Computed values

Task: estimate the r2SCAN+rVV10 result for zinc blende Al0.83Sc0.17N doped with 12.5% Y on the cation sites (relaxed lattice parameters and positions (zero stress), one Al34Sc8Y6N48 SQS, no configurational averaging) (remark: not checked against measurements).
Answer: a-axis length 4.556 Å

Task: estimate the PBE0-D3(BJ) result for the gas-phase reaction Ir(Me-amd)(CO)2 + NH3 → Ir(NH2)(CO)2 + HMe-amd (Me-amd: N,N'-dimethylacetamidinato) (remark: not checked against measurements).
Answer: enthalpy of reaction at 298 K 117.1 kJ mol⁻¹ and molar reaction entropy Δ_rS_m at 298 K and 1 bar 26 J/(mol K)

Q: What does r2SCAN-D4//ωB97X-D3(BJ) give for gaseous IrCp(CO)(NH3) (name: ammine(carbonyl)(cyclopentadienyl)iridium) (remark: not checked against measurements)?
A: The vertical IE is 6.13 eV, the adiabatic IE is 6.04 eV, the adiabatic electron affinity for forming the anion as weakly bound fragments is 0.52 eV and the vertical detachment energy of the anion (weakly bound fragments) is 1.94 eV.

Q: What does r2SCAN+rVV10 give for the reaction N-H* + ZrCp(NMe2)3 → N-Zr(C5H5)(NMe2)2* + HNMe2 (first ligand exchange) on AlN(10-10) with NH2 on every surface Al and H on every surface N, one per atom (surface supercell of 0.93 nm²) (remark: not checked against measurements; includes a rearrangement after desorption)?
A: The E_des of the gaseous product is -0.21 eV.

Task: estimate the r2SCAN on r2SCAN+rVV10 geometries result for a C atom (bonded to H, C and N; 3.0 Å above the adsorbate-free surface's top heavy atom) of intact adsorbed imidazole on bare TiN(100) (coverage 0.86 per nm²).
Answer: C Bader charge (ground state) 0.56 e

Q: What does r2SCAN+rVV10 give for orthorhombic antipolar Hf0.5Zr0.5O2 (space group No. 61, Pbca) containing lead on 9.38% of its cation sites and charge-balancing oxygen vacancies on 4.69% of its O sites (relaxed lattice parameters and positions (zero stress), one Zr15Hf14Pb3O61 SQS, no configurational averaging)?
A: The effective coordination number of oxygen is 3.3 and the mean interatomic distance from O to its bonded neighbors is 2.136 Å.

Q: What does HSE06 ΔSCF give for an N atom (bonded to 1 H at 1.01 Å and 2 Si at 1.69 to 1.71 Å; 1.0 Å into the amorphous Si3N4 from the interface) in a stack of SiO2 on Si3N4 (model 2) (remark: atoms' shifts narrowly missed their lab check; one small model of the interface)?
A: The N 1s BE shift (reference: mean peak position inside the amorphous Si3N4 film) is 0.60 eV.

Task: estimate the rev-vdW-DF2//r2SCAN+rVV10 result for the etch step HBr(g) → Br (on 3 W) + H (on 3 W) (HBr breaking its H-Br bond) on W(110) at zero adsorbate coverage (cell area 1.13 nm²) (remark: not checked against measurements).
Answer: E_ads before reaction (negative = bound) -0.44 eV and reaction energy referenced to the separated reactants -2.91 eV

Task: estimate the r2SCAN+rVV10 result for As in place of N at the 180° domain wall on (10-10) in wurtzite AlN (the zigzag inversion boundary IDB*, charge 0, one defect per 185 Å² of wall).
Answer: minimum As bond length at the lowest-energy domain-wall site 2.23 Å, net Bader charge of As at its preferred position at the wall -2.31 e, minimum bond length at As in the domain where the defect is lowest in energy 2.23 Å and AIM charge of As (Bader partitioning) in the domain of lowest energy -2.31 e

Q: What does LAK on r2SCAN geometries give for an O atom (bonded to 2 In and 1 Zn; to 2 In and 2 Zn without the defect; 2.70 Å from the defect) at an O vacancy holding one H (charge -1; as H on metal; the missing O was bonded to 1 In, 1 Ga and 2 Zn; nearest metals Zn at 1.9 Å, Zn at 2.1 Å, In at 2.7 Å, Ga at 2.7 Å and Zn at 3.1 Å) in amorphous-phase InGaZnO4 (remark: such values missed their lab check; a learned potential made the glass; metals trap two of the electrons, and in HSE06 such forms are almost never as stable as charge +1)?
A: The ¹⁷O quadrupole coupling constant (C_Q) is 4.02 MHz.

Q: What does PBEsol + Landauer transport give for asymmetric coincidence-site-lattice GB in bcc Mo, Σ = 75, 52.2°, (3 -4 0)/(2 -11 10), with H interstitial (site ranked 3 of 210 by stability with a machine-learned interatomic potential (1 = most stable), 0.67 solute atoms/nm²) (remark: the same calculation in r2SCAN missed its lab check on pure metals' clean boundaries)?
A: The solute contribution to the specific grain boundary resistance is 0.006 fΩ m², the ASR (area-specific resistance) is 0.912 fΩ m², the ⟨R⟩ for electrons impinging from the (3 -4 0) grain is 52.9 %, the ⟨R⟩ for electrons impinging from the (2 -11 10) grain is 52.2 % and the G/A (Landauer) is 0.5766 ×10¹⁵ S/m².

Q: What does DFT (r2SCAN) give for Mo at the (10-11)[1-210] symmetric tilt grain boundary in hcp Ru (one solute atom per 0.66 nm²) (remark: only its sign was checked against measurements)?
A: The solute-induced change in the work of separation per solute atom in the Rice-Wang model, lowest-energy site on either fracture surface (negative = embrittling) is -0.06 eV and the areal change in separation energy caused by the solute, for the most favorable site on either fracture surface is -0.01 J m-2.

Q: What does r2SCAN + Boltzmann transport with a constant relaxation time give for Li7Pb2 (space group P-3m1) (r2SCAN structure) (remark: this method missed its lab check on Hall coefficients for a constant mean free path; so anisotropic that a polycrystal's value can lie far from the mean)?
A: The ordinary low-field Hall coefficient RH for B ∥ a at 295 K (negative for electrons) is 8.14 ×10⁻¹⁰ m³/C, the ordinary weak-field Hall coefficient at 295 K with the field along the c axis (negative for electron-like carriers) is 9.60 ×10⁻¹⁰ m³/C and the ordinary RH at 295 K (low-field limit, directional average, negative if electron-like) is 8.63 ×10⁻¹⁰ m³/C.

Task: estimate the ωB97M-V/SMD//B3LYP-D4 with no outer waters and a literature proton hydration energy result for [In(NH3)3(H2O)3]³⁺(aq) ⇌ [In(NH3)3(OH)(H2O)2]²⁺(aq) + H⁺(aq) (remark: this method missed its lab check; the method's mean absolute error on like measurements is 4.1 log units).
Answer: acid dissociation constant (pKa) at 25 °C 1.2 and standard reaction Gibbs energy at 25 °C 6.6 kJ mol⁻¹

Task: estimate the one-shot HSE06 on r2SCAN+rVV10 orbitals and geometries result for a free-standing (101) film of 8 cation layers cut from polar orthorhombic (Pca21) HfO2 (polar axis c, with 4 H2O taken up on each face per 36 Å² cell) (remark: not checked against measurements; it may have no barrier to the lower form; some molecules are loosely bound and turn easily; sensitive to the arrangement of H; only metastable).
Answer: IE shift vs. bare film (from bulk Ev, avg. of both faces) -0.18 eV

Task: estimate the B3LYP-D4/C-PCM with 12 explicit outer waters result for the C6H5O2 monoanion in an aqueous medium (singlet, protonated at phenolic O; ligand, in any protonation state: catecholate).
Answer: average number of hydrogen bonds donated to outer-sphere water molecules 0.3 and average number of hydrogen bonds accepted from outer-sphere water molecules 4.7

Task: estimate the ωB97M-V with measured sublimation enthalpies and rev-vdW-DF2's formation energy of the solid result for the reaction of Ni(PF3)4(g) with SiH4(g) to give NiSi(s), 4 PF3(g) and 2 H2(g) (remark: this method missed its lab check).
Answer: ΔH(298 K) of reaction -0.16 eV

Task: estimate the DFT (LDA) result for (C, O)-codoped wurtzite AlN (4.17% and 4.17% of anion sites, respectively) (supercell of Al48C2N44O2, σij = 0 for all components) (remark: the same calculation in r2SCAN+rVV10 missed its lab check).
Answer: k_t² 8.9 %

Q: What does r2SCAN with HSE06 band edges give for substitutional Si on the O site (Si_O) in cubic perovskite SrTiO3 (remark: the perfect host is probably unstable at 0 K; a further charge may be stable)?
A: The lowest value of q among the stable charge states is 0.00 e.

Q: What does DFT-PBEsol give for CaSn (space group Cmcm) (r2SCAN structure, axes c < a < b)?
A: The ρ₀λ product along a (constant mean free path approximation) is 28.0 ×10⁻¹⁶ Ω m², the ρ₀λ product along b (constant mean free path approximation) is 38.8 ×10⁻¹⁶ Ω m², the ρ₀λ product along c (constant mean free path approximation) is 19.1 ×10⁻¹⁶ Ω m² and the constant-mean-free-path ρλ (harmonic mean over the three principal axes) is 26.3 ×10⁻¹⁶ Ω m².

Task: estimate the DFT (r2SCAN) result for Ce-doped tetragonal ZrO2 (P42/nmc) with 6.25% of the cation sites substituted (relaxed lattice parameters and positions (zero stress), one Zr30Ce2O64 SQS, no configurational averaging) (remark: the same calculation in r2SCAN+rVV10 missed its lab check).
Answer: mean strain-clamped static permittivity, electronic plus ionic 55.5, minimum principal value of the static relative permittivity tensor at fixed strain 19.3, intermediate principal component of the static permittivity tensor (clamped) 72.8 and maximum principal value of the clamped static dielectric tensor (constant strain) 74.5

Q: What does r2SCAN-D4//ωB97X-D3(BJ) give for the gas-phase dissociative ionization e⁻ + SnCl3(NSi2H6) → SnCl3⁺ + NSi2H6 + 2 e⁻ (remark: not checked against measurements)?
A: The thermochemical threshold Eth(0 K) is 11.77 eV.

Task: estimate the DD-r2SCAN result for the La vacancy (V_La) in hexagonal La2O3 (total magnetic moment 1 μB for q = 0 and 0 μB for q = -1, metastable configuration at q = -1) (remark: the same atoms are lower as another defect; from an extrapolated curve; such barriers missed their lab check, and real ones can be far lower).
Answer: electron capture barrier from Marcus theory (initial charge state 0) 1.47 eV

Task: estimate the DFT (r2SCAN) result for GaN (space group P6_3mc, no. 186) (B4 structure, biaxial tension with εxx = εyy and σzz = 0, z ⊥ (0001)).
Answer: average biaxial true stress at 0.8% equibiaxial strain 3.41 GPa, average biaxial true stress at 2% equibiaxial strain 8.21 GPa, average biaxial true stress at 4% equibiaxial strain 15.3 GPa, average biaxial true stress at 6% equibiaxial strain 20.9 GPa, average biaxial true stress at 8% equibiaxial strain 25.5 GPa and average biaxial true stress at 10% equibiaxial strain 28.8 GPa

Task: estimate the transition-state theory on optB88-vdW//r2SCAN+rVV10 result for the reaction O-H* + MoO2Cl2 → O-MoO2Cl* + HCl at a full inhibitor layer of bis(dimethylamino)dimethylsilane (bound by SiMe2(NMe2)2 + H* → SiC4H12N* + C2H7N; 3.1 per nm²), less one molecule per cell, on a-Ta2O5 (4.7 OH/nm²) (in-plane cell area 1.27 nm², pressure of the gas 10 Pa) (remark: not checked against measurements; one patch of a glass that a learned potential made; the slab has a lower form; with estimated vibrations).
Answer: Arrhenius activation energy at 400 °C, relative to the adsorbed state 0.29 eV, log10(k/s⁻¹) from the adsorbed state at 400 °C 9.6, log10 of the back-reaction rate constant in s⁻¹ at 400 °C 10.3 and log10 of the reactive sticking coefficient at 400 °C -3.6

Task: estimate the r2SCAN ΔSCF on r2SCAN+rVV10 geometries result for a surface Ti atom (bonded to 7 Si, and to F and N of the adsorbate; 0.1 Å above the adsorbate-free surface's top heavy atom) beside reacted NF3 (split into N (on Si and Ti), F (on Si) and 2 × F (on Ti)) on bare C54-phase TiSi2(001) (adsorbate coverage of 0.64 per nm²) (remark: its lab check passed, but had no case like this; the thin slab distorts; the surface is metastable, as it has a lower form; its calibration, in a metal, may not carry over; other products may be lower).
Answer: Ti 2p3/2 core-electron binding energy (CEBE) from EF on a scale anchored to one measured line 454.57 eV

Q: What does HSE06 on r2SCAN+rVV10 geometries give for P42/nmc tetragonal Hf0.5Zr0.5O2, Al on 6.25% of cation sites, compensating O vacancies on 1.56% of O sites (-2% biaxial strain relative to the polar phase's (001) plane, lowest-energy orientation for this phase, one Hf15Zr15Al2O63 SQS cell) (remark: not checked against measurements)?
A: The theoretical bandgap (counting any defect levels) is 5.7 eV.

Q: What does LAK on r2SCAN geometries give for a Ga atom (bonded to 5 O at 1.85 to 2.07 Å) in amorphous In-Ga-Zn oxide (In:Ga:Zn = 1:3:2) (defect-free, quenched sample 1) (remark: such values missed their lab check; a learned potential made the glass)?
A: The quadrupole interaction constant C_Q of the ⁷¹Ga nucleus is 12.0 MHz.

Q: What does r2SCAN+rVV10 give for the reaction N-H* + Mo(NtBu)2(NMe2)2 → N-Mo(NtBu)2(NMe2)* + HNMe2 (Mo(NtBu)2(NMe2)2 = bis(tert-butylimido)bis(dimethylamido)molybdenum) at a full inhibitor layer of acetylacetone (enol) (bound by Hacac + NH2* → C5H7O2* + NH3; 3.4 per nm²) on amorphous Si3N4 with 4.3 NH2 and 4.3 NH per nm² (1.16 nm² cell) (remark: not checked against measurements; crowded by its periodic images; from a constrained structure, not a true saddle; its edge-sharing tetrahedra may be unusually reactive; one patch of a glass that a learned potential made; the slab has a lower form)?
A: The reaction barrier from the adsorbed state is 7.29 eV.

Task: estimate the DD-PBE0 on r2SCAN geometries result for an extra Cu atom in amorphous SiOₓ with x = 1.5 (charge state q = 0, arithmetic mean over cells) (remark: not checked against measurements; the glass is a bond-switching model).
Answer: migration barrier over 10 Å from the lowest-energy site 1.24 eV

Task: estimate the ωB97M-V//r2SCAN+rVV10 result for the reaction O-H* + Hf(MeCp)2Me2 → O-Hf(MeCp)Me2* + MeCpH (Hf(MeCp)2Me2 = dimethylbis(methylcyclopentadienyl)hafnium) on amorphous Al2O3 with 7.2 OH per nm² (2.22 nm² cell) (remark: r2SCAN+rVV10 missed its lab check on barriers; one patch of a glass that a learned potential made; the slab has a lower form).
Answer: transition-state energy referenced to the reactants at infinite separation -0.11 eV

Task: estimate the r2SCAN+rVV10 result for an inhibitor layer of imidazole (bound by imidazole → imidazole*) on amorphous SiO2 with 4.1 OH per nm² (1.45 nm² cell) (remark: this method missed its lab check on layers' densities and losses; one patch of a glass that a learned potential made; the slab has a lower form; this layer may not form).
Answer: saturation coverage θ_sat (filled until no sites remain or further molecules gain over 0.5 eV less than the first) 4.8 molecules per nm²